clean Cu(100) single-crystal surface, ordered monolayer of the phosphonic acid C12H11O3P (R-PO(OH)2 → RPO3H* + ½ H2, R = biphenyl-4-yl), grafting density 5.26 molecules/nm², 2 per simulation cell; rev-vdW-DF2 (remark: a proton has passed between the heads, so the equation gives their average form); mean molecule–substrate bond count 3 per molecule; mean molecule–substrate oxygen–copper bond distance 2.13 Å